Simulation summary

Within HSE06@PBE, NaSbO2 (space group P4mm) (+1% biaxial strain in the (110) plane) is found to have a calculated band gap E_g of 1.6 eV. TaVO5 (space group P21/m, #11) (at 5 GPa) was studied in r²SCAN, where its longest V bond length in the first coordination shell equals 1.982 Å and its volume change equals -2.768 %. Within PET-OMAD-S+D3(BJ) (machine-learned potential), ZrSiTe (space group P4/nmm) is found to have a lowest zone-centre optic mode frequency (negative when imaginary) of 100.4 cm⁻¹. Ca2TiGeN4 (space group I-4, #82) (biaxial ε_∥ = -2%, (001) plane) was studied in PBEsol, where its strain along the (001) plane normal equals 4.825 %.